Simulation summary

Q: What does r²SCAN with spin–orbit coupling give for holes in Sr2MgSbAs (Cmc21)?
A: The thermoelectric power at 600 K and a carrier density of 1e+18 cm⁻³ is 575 μV K⁻¹, the thermoelectric power at 600 K and a carrier density of 1e+19 cm⁻³ is 379 μV K⁻¹, the thermoelectric power at 600 K and a carrier density of 1e+20 cm⁻³ is 197 μV K⁻¹ and the thermoelectric power at 600 K and a carrier density of 1e+21 cm⁻³ is 65 μV K⁻¹.

Task: estimate the HSE06 with spin–orbit coupling result for hole transport in orthorhombic silver indium sulfide.
Answer: thermoelectric power at 600 K and a carrier density of 1e+18 cm⁻³ 670 μV K⁻¹, thermoelectric power at 600 K and a carrier density of 1e+19 cm⁻³ 472 μV K⁻¹, thermoelectric power at 600 K and a carrier density of 1e+20 cm⁻³ 283 μV K⁻¹ and thermoelectric power at 600 K and a carrier density of 1e+21 cm⁻³ 119 μV K⁻¹

Q: What does HSE06 with spin–orbit coupling give for electron carriers in CuInMgTe₃ (Cm, monoclinic)?
A: The thermoelectric power at 600 K and a carrier density of 1e+18 cm⁻³ is -402 μV K⁻¹, the thermoelectric power at 600 K and a carrier density of 1e+19 cm⁻³ is -234 μV K⁻¹ and the thermoelectric power at 600 K and a carrier density of 1e+20 cm⁻³ is -127 μV K⁻¹.

Q: What does r²SCAN with spin–orbit coupling give for hole transport in CdHg₂MgSe₄ (I4̄2m, tetragonal) (remark: The undoped crystal's own electrons and holes change the coefficient by 10 μV/K or more up to 10¹⁸ per cm³ at 600 K and up to 10¹⁹ at 900 K, and the second set's often at heavier doping and lower temperature too. Those values, of which some even have their sign reversed, hang on the gap, and on giving electrons and holes the same relaxation time. r2SCAN usually makes a gap too narrow. HSE06 gives these bands a gap of 1.03 eV)?
A: The thermoelectric power at 600 K and a carrier density of 1e+18 cm⁻³ is 604 μV K⁻¹, the thermoelectric power at 600 K and a carrier density of 1e+19 cm⁻³ is 430 μV K⁻¹, the thermoelectric power at 600 K and a carrier density of 1e+20 cm⁻³ is 242 μV K⁻¹ and the thermoelectric power at 600 K and a carrier density of 1e+21 cm⁻³ is 104 μV K⁻¹.

Task: estimate the r²SCAN with spin–orbit coupling result for electron carriers in BeHgS₂ (I4̄2d, tetragonal).
Answer: thermoelectric power at 600 K and a carrier density of 1e+18 cm⁻³ -411 μV K⁻¹, thermoelectric power at 600 K and a carrier density of 1e+19 cm⁻³ -221 μV K⁻¹ and thermoelectric power at 600 K and a carrier density of 1e+20 cm⁻³ -79 μV K⁻¹

Q: What does HSE06 with spin–orbit coupling give for electron carriers in copper(I) hexafluoroantimonate (Fm3̄m, cubic)?
A: The thermoelectric power at 600 K and a carrier density of 1e+18 cm⁻³ is -238 μV K⁻¹, the thermoelectric power at 600 K and a carrier density of 1e+19 cm⁻³ is -270 μV K⁻¹ and the thermoelectric power at 600 K and a carrier density of 1e+20 cm⁻³ is -132 μV K⁻¹.

Q: What does r²SCAN with spin–orbit coupling give for hole transport in lithium peroxide (P6̄2m, hexagonal)?
A: The thermoelectric power at 600 K and a carrier density of 1e+18 cm⁻³ is 763 μV K⁻¹, the thermoelectric power at 600 K and a carrier density of 1e+19 cm⁻³ is 564 μV K⁻¹, the thermoelectric power at 600 K and a carrier density of 1e+20 cm⁻³ is 368 μV K⁻¹ and the thermoelectric power at 600 K and a carrier density of 1e+21 cm⁻³ is 182 μV K⁻¹.

Q: What does HSE06 with spin–orbit coupling give for hole transport in GeInO₃ (P3̄1m, trigonal)?
A: The thermoelectric power at 600 K and a carrier density of 1e+18 cm⁻³ is 668 μV K⁻¹, the thermoelectric power at 600 K and a carrier density of 1e+19 cm⁻³ is 470 μV K⁻¹, the thermoelectric power at 600 K and a carrier density of 1e+20 cm⁻³ is 278 μV K⁻¹ and the thermoelectric power at 600 K and a carrier density of 1e+21 cm⁻³ is 121 μV K⁻¹.

Task: estimate the r²SCAN with spin–orbit coupling result for holes in SrAu2SnS4 (I222) (remark: The undoped crystal's own electrons and holes change the coefficient by 10 μV/K or more up to 10¹⁸ per cm³ at 900 K, and the second set's often at heavier doping and lower temperature too. Those values hang on the gap, and on giving electrons and holes the same relaxation time. r2SCAN usually makes a gap too narrow. HSE06 gives these bands a gap of 1.50 eV).
Answer: thermoelectric power at 600 K and a carrier density of 1e+18 cm⁻³ 540 μV K⁻¹, thermoelectric power at 600 K and a carrier density of 1e+19 cm⁻³ 344 μV K⁻¹, thermoelectric power at 600 K and a carrier density of 1e+20 cm⁻³ 159 μV K⁻¹ and thermoelectric power at 600 K and a carrier density of 1e+21 cm⁻³ 38 μV K⁻¹

Task: estimate the hybrid DFT (HSE06) result for electrons in In4GeS4 (Pa-3).
Answer: thermoelectric power at 600 K and a carrier density of 1e+18 cm⁻³ -358 μV K⁻¹, thermoelectric power at 600 K and a carrier density of 1e+19 cm⁻³ -174 μV K⁻¹ and thermoelectric power at 600 K and a carrier density of 1e+20 cm⁻³ -52 μV K⁻¹

Q: What does HSE06 with spin–orbit coupling give for electrons in rock-salt ZrC (Fm-3m)?
A: The thermoelectric power at 600 K and a carrier density of 1e+18 cm⁻³ is -15 μV K⁻¹, the thermoelectric power at 600 K and a carrier density of 1e+19 cm⁻³ is -15 μV K⁻¹, the thermoelectric power at 600 K and a carrier density of 1e+20 cm⁻³ is -16 μV K⁻¹ and the thermoelectric power at 600 K and a carrier density of 1e+21 cm⁻³ is -16 μV K⁻¹.

Task: estimate the r²SCAN with spin–orbit coupling result for hole transport in Li₂Nb₄O₁₁ (C2/m, monoclinic) (remark: The holes are so heavy that they may hop rather than move in bands, which the calculation assumes).
Answer: thermoelectric power at 600 K and a carrier density of 1e+18 cm⁻³ 809 μV K⁻¹, thermoelectric power at 600 K and a carrier density of 1e+19 cm⁻³ 611 μV K⁻¹, thermoelectric power at 600 K and a carrier density of 1e+20 cm⁻³ 412 μV K⁻¹ and thermoelectric power at 600 K and a carrier density of 1e+21 cm⁻³ 212 μV K⁻¹

Q: What does r²SCAN with spin–orbit coupling give for electron carriers in BaO₉Si₃Sn (P6̄c2, hexagonal)?
A: The thermoelectric power at 600 K and a carrier density of 1e+18 cm⁻³ is -498 μV K⁻¹, the thermoelectric power at 600 K and a carrier density of 1e+19 cm⁻³ is -302 μV K⁻¹ and the thermoelectric power at 600 K and a carrier density of 1e+20 cm⁻³ is -127 μV K⁻¹.

Q: What does HSE06 with spin–orbit coupling give for electron carriers in Se₆Sn₂Te (C2/m, monoclinic)?
A: The thermoelectric power at 600 K and a carrier density of 1e+18 cm⁻³ is -522 μV K⁻¹, the thermoelectric power at 600 K and a carrier density of 1e+19 cm⁻³ is -377 μV K⁻¹, the thermoelectric power at 600 K and a carrier density of 1e+20 cm⁻³ is -195 μV K⁻¹ and the thermoelectric power at 600 K and a carrier density of 1e+21 cm⁻³ is -59 μV K⁻¹.

Q: What does hybrid DFT (HSE06) give for hole transport in double perovskite Ba₂HoO₆Sb?
A: The thermoelectric power at 600 K and a carrier density of 1e+18 cm⁻³ is 812 μV K⁻¹, the thermoelectric power at 600 K and a carrier density of 1e+19 cm⁻³ is 614 μV K⁻¹, the thermoelectric power at 600 K and a carrier density of 1e+20 cm⁻³ is 416 μV K⁻¹ and the thermoelectric power at 600 K and a carrier density of 1e+21 cm⁻³ is 219 μV K⁻¹.

Task: estimate the HSE06 with spin–orbit coupling result for electron carriers in MgO₈S₂Sn (C2/m, monoclinic).
Answer: thermoelectric power at 600 K and a carrier density of 1e+18 cm⁻³ -714 μV K⁻¹, thermoelectric power at 600 K and a carrier density of 1e+19 cm⁻³ -516 μV K⁻¹, thermoelectric power at 600 K and a carrier density of 1e+20 cm⁻³ -320 μV K⁻¹ and thermoelectric power at 600 K and a carrier density of 1e+21 cm⁻³ -138 μV K⁻¹

Q: What does HSE06 with spin–orbit coupling give for hole transport in Cr₂GaNaO₈ (C2/m, monoclinic)?
A: The thermoelectric power at 600 K and a carrier density of 1e+18 cm⁻³ is 755 μV K⁻¹, the thermoelectric power at 600 K and a carrier density of 1e+19 cm⁻³ is 556 μV K⁻¹, the thermoelectric power at 600 K and a carrier density of 1e+20 cm⁻³ is 358 μV K⁻¹ and the thermoelectric power at 600 K and a carrier density of 1e+21 cm⁻³ is 164 μV K⁻¹.

Task: estimate the HSE06 with spin–orbit coupling result for electron carriers in MoSe₂Te₆W₃ (P3m1, trigonal).
Answer: thermoelectric power at 600 K and a carrier density of 1e+18 cm⁻³ -144 μV K⁻¹, thermoelectric power at 600 K and a carrier density of 1e+19 cm⁻³ -263 μV K⁻¹ and thermoelectric power at 600 K and a carrier density of 1e+20 cm⁻³ -102 μV K⁻¹

Task: estimate the r²SCAN with spin–orbit coupling result for electron carriers in manganese tetraphosphide (Cc, monoclinic) (remark: The undoped crystal's own electrons and holes change the coefficient by 10 μV/K or more up to 10¹⁸ per cm³ at 600 K and up to 10²⁰ at 900 K, and the second set's often at heavier doping and lower temperature too. Those values, of which some even have their sign reversed, hang on the gap, and on giving electrons and holes the same relaxation time. r2SCAN usually makes a gap too narrow. HSE06 gives these bands a gap of 1.70 eV).
Answer: thermoelectric power at 600 K and a carrier density of 1e+18 cm⁻³ -490 μV K⁻¹, thermoelectric power at 600 K and a carrier density of 1e+19 cm⁻³ -565 μV K⁻¹, thermoelectric power at 600 K and a carrier density of 1e+20 cm⁻³ -370 μV K⁻¹ and thermoelectric power at 600 K and a carrier density of 1e+21 cm⁻³ -168 μV K⁻¹

Q: What does HSE06 with spin–orbit coupling give for electron carriers in hafnium carbodiimide (Pbcn, orthorhombic)?
A: The thermoelectric power at 600 K and a carrier density of 1e+18 cm⁻³ is -645 μV K⁻¹, the thermoelectric power at 600 K and a carrier density of 1e+19 cm⁻³ is -448 μV K⁻¹, the thermoelectric power at 600 K and a carrier density of 1e+20 cm⁻³ is -262 μV K⁻¹ and the thermoelectric power at 600 K and a carrier density of 1e+21 cm⁻³ is -128 μV K⁻¹.

Q: What does HSE06 with spin–orbit coupling give for holes in BeSnAsP (Cc)?
A: The thermoelectric power at 600 K and a carrier density of 1e+18 cm⁻³ is 510 μV K⁻¹, the thermoelectric power at 600 K and a carrier density of 1e+19 cm⁻³ is 320 μV K⁻¹, the thermoelectric power at 600 K and a carrier density of 1e+20 cm⁻³ is 166 μV K⁻¹ and the thermoelectric power at 600 K and a carrier density of 1e+21 cm⁻³ is 68 μV K⁻¹.

Q: What does r²SCAN with spin–orbit coupling give for electron carriers in Al₃InP₄ (P4̄3m, cubic)?
A: The thermoelectric power at 600 K and a carrier density of 1e+18 cm⁻³ is -602 μV K⁻¹, the thermoelectric power at 600 K and a carrier density of 1e+19 cm⁻³ is -405 μV K⁻¹, the thermoelectric power at 600 K and a carrier density of 1e+20 cm⁻³ is -215 μV K⁻¹ and the thermoelectric power at 600 K and a carrier density of 1e+21 cm⁻³ is -75 μV K⁻¹.

Task: estimate the r²SCAN with spin–orbit coupling result for electron carriers in AgCs₂NbS₄ (Fddd, orthorhombic).
Answer: thermoelectric power at 600 K and a carrier density of 1e+18 cm⁻³ -761 μV K⁻¹, thermoelectric power at 600 K and a carrier density of 1e+19 cm⁻³ -562 μV K⁻¹, thermoelectric power at 600 K and a carrier density of 1e+20 cm⁻³ -364 μV K⁻¹ and thermoelectric power at 600 K and a carrier density of 1e+21 cm⁻³ -171 μV K⁻¹

Task: estimate the HSE06 with spin–orbit coupling result for electron carriers in β-gallium oxyhydroxide (Pmn2₁, orthorhombic).
Answer: thermoelectric power at 600 K and a carrier density of 1e+18 cm⁻³ -436 μV K⁻¹, thermoelectric power at 600 K and a carrier density of 1e+19 cm⁻³ -243 μV K⁻¹ and thermoelectric power at 600 K and a carrier density of 1e+20 cm⁻³ -86 μV K⁻¹